First-principles data

formula, case, functional, remark, result
"NiCl/CH3-covered δ-Ni2Si(100) (b < a < c, Ni-terminated, 7.6 CH3/nm²)", lateral cell area: 1.05 nm², rev-vdW-DF2, "the surface itself rearranges; the layer rearranges into a higher form than its reference, and a lower one may exist; the search may have missed a lower arrangement of the layer", shortest bond from adsorbate Ni to surface Si 2.25 Å; shortest bond from adsorbate Ni to surface Ni 2.33 Å; shortest bond from adsorbate Cl to surface Ni 2.25 Å; Ni-Cl bond length within the adsorbate 2.16 Å
NiCp adsorbed on Si-terminated NiSi2(111) precovered with 15.6 Si per nm², lateral cell area: 1.15 nm², rev-vdW-DF2, -, shortest bond from adsorbate Ni to surface Si 2.13 Å; shortest bond from adsorbate C to surface Si 2.02 Å; longest Ni-C bond length within the adsorbate 2.16 Å; longest C-C bond length within the adsorbate 1.50 Å